Simulation summary

When a rearranged, otherwise bare β-Si3N4(0001) slab with H adatoms at an areal density of 2.7 nm⁻² (1.50 nm² surface cell) is calculated with r2SCAN+rVV10, the change in the vacuum level from the unmodified surface, with potentials aligned deep in the slab is -0.66 eV.